First-principles data

With RPBE on r2SCAN geometries, we obtain for Pt_Nb in a-NbN (mean over sites) (remark: not checked against measurements; a learned potential made the glass; some hops don't start from their lowest state; some hops differ from the host atom's; sites were chosen for an easy hop of the host's atom) a binding energy to a neighbouring Nb vacancy (positive if they attract) of -0.23 eV and an activation energy of the vacancy hop relative to Nb's own (barrier difference less binding) of -1.05 eV.